Calculated properties

- pristine CoSi₂(111) terminated by a complete Si–Co–Si triple layer, surface Co atom (bonded to 7 Si, and to Cl and Ti of the adsorbate; 0.4 Å below the adsorbate-free surface's top heavy atom) beside reacted TiCl4 (split into Cl3Ti (on Co and Si) and Cl (on Co and Si)), surface coverage 0.91 nm⁻²: r²SCAN+rVV10 (remark: other products may be lower) shortest bond length Co-Si 2.29 Å, longest bond length Co-Si 2.51 Å, bond length Co-Cl (to the adsorbate) 2.40 Å, bond length Co-Ti (to the adsorbate) 2.75 Å